DFT results

- orthorhombic La3TiO6 in Cmc2_1, No. 36: r²SCAN+DMFT at 600 K with no U on the anions photon energy at which an insulator's absorption reaches 5 per μm by DMFT 4.6 eV, solar absorptance of an insulator's 200 nm film by DMFT 42 %, absorption coefficient at 633 nm by DMFT 2.1 per μm, reflectance at 633 nm by DMFT 13 %